Computed values

| formula | symmetry | case | theory | remark | result |
|---|---|---|---|---|---|
| Y2TiAl9 | P-3m1 | - | PET-OMAD-S (machine-learned potential) | - | volume 18 Å³ per atom |
| SrCa3Ga2 | P4mm | - | r2SCAN | doubtful | density of states within about 0.2 eV of the Fermi energy 0.652 states/eV per atom |
| CoNi8 | I4/mmm | - | HISS | - | density of states within about 0.2 eV of the Fermi energy 0.211 states/eV per atom; spin polarisation near the Fermi level 5.21 %; maximum spin magnetic moment on a single atom 2.320 μB |
| As2Se3 (arsenic(III) selenide) | P-3m1 | under biaxial strain of +2.4% in the (0001) plane, other dimensions fixed | rVV10 | without LO-TO splitting | highest optical phonon frequency at Γ 221 cm-1 |